PBEsol gives Sn$_2$LaKO$_6$ (P4/mmm) (+1% axial strain in the [001] direction) an avg. transverse strain ε$_T$ of -0.245 %.
r2SCAN predicts that Si$_5$CGe$_4$ (R3m) (+1% axial strain in the [0001] direction) has an avg. transverse strain ε$_T$ of -0.169 %.
PBEsol predicts that Zn$_2$CdO$_3$ (P6$_3$mc) (+2.4% axial strain in the [0001] direction) has an avg. transverse strain ε$_T$ of -0.907 %.
PBE+D3(BJ) gives SnSeTe (P3m1) (-1.5% axial strain in the [1$\bar{1}$00] direction) an avg. transverse strain ε$_T$ of 0.565 %.
PBEsol gives Hg$_8$S$_5$Se$_3$ (P3m1) (-0.8% axial strain in the [0001] direction) an avg. transverse strain ε$_T$ of 0.258 %.
PBE+D3(BJ) predicts that Ga$_4$TeSe$_3$ (P3m1) (-2.25% axial strain in the [1$\bar{1}$00] direction) has an avg. transverse strain ε$_T$ of 0.544 %.
PBE predicts that rutile TiO2 (P42/mnm) (-1% uniaxial strain along [001]) has an avg. transverse strain ε$_T$ of 0.342 %.
PBEsol gives Al$_2$YLaO$_6$ (I$\bar{4}$2m) (+1.2% axial strain in the [110] direction) an avg. transverse strain ε$_T$ of -0.310 %.